Formula	Space group	Method	Result
Bi2Mg2Zn	#156	r2SCAN+rVV10	total DOS at the Fermi energy calculated with SOC 0.17 per eV per atom
Ti2Ta2Mo	C2/m	DFT (r2SCAN)	atomic volume 17.1 A^3/atom